First-principles data

Al Σ11(113) with Au and Ni; DFT-PBE; specific grain-boundary energy -0.099 J m-2; work of separation W_sep 1.75 J m-2; segregation energy for the most loosely bound solute -0.348 eV; dilation perpendicular to the boundary plane 0.707 Å
Zr-decorated Σ11(113) boundary in Pd; DFT-PBE; specific grain-boundary energy 0.286 J m-2; solute segregation energy ΔE_seg -0.061 eV per solute; segregation energy for the most loosely bound solute -0.061 eV; dilation perpendicular to the boundary plane 0.620 Å